Calculated properties

crystal; symmetry; method; result; experiment
Rh; P63/mmc; HSE03; computed band gap 0.00 eV; Rh (phase not stated): band gap 0 eV (a metal, no gap)
SiGeS2; Cm; vdW-DF3-opt2; energy of mixing from SiS and GeS in the Cmc21 structure 14.66 meV/atom; -